Computed values

DFT (PBEsol) gives NiCu<sub>2</sub>Ba<sub>2</sub>O<sub>2</sub>Se<sub>2</sub> (space group I4/mmm, No. 139) a DOS within ~0.2 eV of E<sub>F</sub> of 0.533 states/eV per atom.

vdW-DF predicts that PtBaP<sub>6</sub> (space group C2/m, No. 12) has a harmonic average of the effective mass of holes over crystal directions of 0.309 m_e, a polycrystalline shear modulus in the Voigt-Reuss-Hill approximation of 25.67 GPa, a VRH Young's modulus of 65.01 GPa, a Hill-averaged Poisson ratio of 0.267 and a longitudinal acoustic velocity (polycrystalline average) of 4.260 km s⁻¹.

SOGGA gives MgCdSe2 (space group Amm2) (+0.5% biaxial strain in the (100) plane) a V/N of 28.0 Å^3/atom.

PET-OMAD-S (machine-learned potential) predicts that Mg2Pt4B (space group Cmmm) (at 3 GPa) has a V/N of 14.5 Å^3/atom.

DFT (LDA) gives WO2 (space group R3m) (remark: doubtful: it includes the strain energy of another functional's geometry) a heat of formation of -2.30 eV/atom. Measurements on WO2 (P21/c) find a formation enthalpy of -570 kJ/mol (298 K).

hybrid DFT (HSE06) predicts that Hg<sub>2</sub>Cd<sub>5</sub>S<sub>7</sub> (space group R3m, No. 160) (using the Cd<sub>5</sub>Hg<sub>2</sub>Se<sub>7</sub> cell parameters) has a mean nearest-neighbour distance of 2.664 angstrom and an average nearest-neighbor distance at the 4-coordinate S site of 2.665 angstrom.

DFT (PBEsol) gives Ti2Co2Cu2InAl (space group P-4m2) a DOS within ~0.2 eV of E<sub>F</sub> of 0.901 states/eV per atom.

LAK predicts that MgPb<sub>4</sub>S<sub>5</sub> (space group I4, No. 79) has a heat of formation of -0.93 eV/atom.

DFT (r2SCAN) gives Y<sub>2</sub>LaCaTe<sub>4</sub> (space group Imma, No. 74) (ordered, space group Imma, 46% unlike pairs) a V/N of 31.2 Å^3/atom.

TPSS predicts that TiNi4Al5 (space group P4/mmm) (+2% biaxial strain in the (001) plane) has a V/N of 12.9 Å^3/atom.

DFT (r2SCAN) predicts that MnTi<sub>4</sub>Se<sub>8</sub> (space group R-3m, No. 166) has a DOS within ~0.4 eV of E<sub>F</sub> of 0.495 states/eV per atom, a DOS spin polarization near E<sub>F</sub> of 37.72 % and a highest spin moment of any atom of 4.372 μB.

DFT (r2SCAN) predicts that RuIr<sub>3</sub>O<sub>8</sub> (space group Immm, No. 71) has a heat of formation of -1.02 eV/atom.

DFT (PBEsol) gives Hg<sub>4</sub>S<sub>3</sub>Se (space group P3m1, No. 156) (remark: doubtful) a heat of formation of -0.17 eV/atom.

DFT (PBEsol) predicts that SrScIr2Ga2 (space group P-3m1) has a DOS within ~0.2 eV of E<sub>F</sub> of 0.325 states/eV per atom, a polycrystalline shear modulus in the Voigt-Reuss-Hill approximation of 42.64 GPa, a VRH Young's modulus of 110.0 GPa, a C11 of 192.2 GPa, a C12 of 93.63 GPa and a C13 of 40.87 GPa.

DFT (r2SCAN) gives NbOF<sub>2</sub> (space group P4/mmm, No. 123) a Debye temperature from elastic constants of 505.4 K.

DFT (PBEsol) gives Ge<sub>4</sub>S<sub>2</sub>SeTe (space group R3m, No. 160) (ordered, space group R3m, 30% unlike pairs) (remark: doubtful: it relaxed to a cell whose proportions differ from the given one's by over 8%) a heat of formation of -0.21 eV/atom.